{"compound": "adsorbed NH2NH on Ru(0001) (cyclopentadienyl precoverage 1.3 nm⁻²)", "system": "1.59 nm² of surface per periodic cell", "method": "optB88-vdW//rev-vdW-DF2", "remark": "the same calculation in rev-vdW-DF2 missed its lab check on clean surfaces; the clean surface's cell may differ in width", "adsorption energy difference from the bare surface (positive if weaker) [eV]": 0.22}
{"compound": "O2 adsorbed on Ir(111) precovered with 1.2 (EtCp) per nm²", "system": "1.61 nm² cell", "method": "RPBE//rev-vdW-DF2", "remark": "the same calculation in rev-vdW-DF2 missed its lab check on clean surfaces; the clean surface's cell may differ in width", "adsorption energy difference from the bare surface (positive if weaker) [eV]": -0.05}
{"compound": "Mo(CH2CHCH2)Cp(CO)2 adsorbed on Mo(110) precovered with 4.6 O per nm²", "system": "1.75 nm² cell", "method": "r2SCAN+rVV10//rev-vdW-DF2", "remark": "the same calculation in rev-vdW-DF2 missed its lab check on clean surfaces; it may split as it lands", "adsorption energy difference from the bare surface (positive if weaker) [eV]": 0.47}
{"compound": "atomic H adsorbed on Ni/Si-terminated NiSi(111) precovered with 13.0 Si per nm²", "system": "1.54 nm² cell", "method": "RPBE//rev-vdW-DF2", "remark": "the same calculation in rev-vdW-DF2 missed its lab check on clean surfaces; the search may have missed a lower arrangement of the layer; the clean surface's cell may differ in width", "adsorption energy difference from the bare surface (positive if weaker) [eV]": 0.06}
{"compound": "Al(CH3)3 adsorbed on the Cl-precovered (8.6 nm⁻²), Al/Sc-terminated Al3Sc(111) surface", "system": "1.16 nm² of surface per periodic cell", "method": "optB88-vdW//rev-vdW-DF2", "remark": "the same calculation in rev-vdW-DF2 missed its lab check on clean surfaces; it binds differently on the clean surface", "adsorption energy difference from the bare surface (positive if weaker) [eV]": 0.43}
{"compound": "SiHI2 on Si-terminated tetragonal MoSi2(112) in the presence of preadsorbed oxygen (12.1 × 10¹⁴ atoms/cm²)", "system": "1.24 nm² of surface per periodic cell", "method": "RPBE//rev-vdW-DF2", "remark": "the same calculation in rev-vdW-DF2 missed its lab check on clean surfaces; the surface itself rearranges; an adsorbed state may be short-lived; the layer has a lower arrangement that the search missed; may include a further rebuilding of the surface", "adsorption energy difference from the bare surface (positive if weaker) [eV]": 0.97}
{"compound": "adsorbed O atom on O-precovered Rh(111), precoverage 10.2 × 10¹⁴ cm⁻²", "system": "1.57 nm² of surface per periodic cell", "method": "RPBE//rev-vdW-DF2", "remark": "the same calculation in rev-vdW-DF2 missed its lab check on clean surfaces; the clean surface's cell may differ in width", "adsorption energy difference from the bare surface (positive if weaker) [eV]": 1.06}
{"compound": "Ti(cyclo[CCHCHCHCH]) adsorbed on Si-terminated C54-TiSi2(111) precovered with 2.2 Ti(Cp) per nm²", "system": "1.82 nm² of surface per periodic cell", "method": "r2SCAN+rVV10//rev-vdW-DF2", "remark": "the same calculation in rev-vdW-DF2 missed its lab check on clean surfaces; the clean surface's cell may differ in width", "adsorption energy difference from the bare surface (positive if weaker) [eV]": 0.75}
{"compound": "AlH(CH3)2 adsorbed on Al-terminated θ-CuAl2(001) precovered with 2.2 acac per nm²", "system": "1.83 nm² cell, acac: acetylacetonate", "method": "RPBE//rev-vdW-DF2", "remark": "the same calculation in rev-vdW-DF2 missed its lab check on clean surfaces; the surface itself rearranges; the layer rearranges into a lower form than its reference; the clean surface's cell may differ in width", "adsorption energy difference from the bare surface (positive if weaker) [eV]": 0.60}
{"compound": "SiH3SiHSiH3 adsorbed on Si-terminated CoSi2(111) precovered with 6.3 CH2CHCH2 per nm²", "system": "1.12 nm² cell", "method": "rev-vdW-DF2", "remark": "this method missed its lab check on clean surfaces; the surface itself rearranges; an adsorbed state may be short-lived; a bond is so stretched that an adsorbate may be little more than its pieces; the search may have missed a lower arrangement of the layer; it binds differently on the clean surface", "adsorption energy difference from the bare surface (positive if weaker) [eV]": 2.60}
{"compound": "RuF3 adsorbed on Al-terminated RuAl(100) precovered with 11.2 F per nm²", "system": "1.07 nm² cell", "method": "RPBE//rev-vdW-DF2", "remark": "the same calculation in rev-vdW-DF2 missed its lab check on clean surfaces; the surface itself rearranges; the layer rearranges into a higher form than its reference, and a lower one may exist; an adsorbed state may be short-lived", "adsorption energy difference from the bare surface (positive if weaker) [eV]": 3.64}
{"compound": "Ni(acac)2 adsorbed on Al/Ni-terminated NiAl(110) precovered with 21.9 Ni per nm²", "system": "1.64 nm² cell, acac: acetylacetonate", "method": "RPBE//rev-vdW-DF2", "remark": "the same calculation in rev-vdW-DF2 missed its lab check on clean surfaces; the program warned about an electronic state; it binds differently on the clean surface", "adsorption energy difference from the bare surface (positive if weaker) [eV]": -0.41}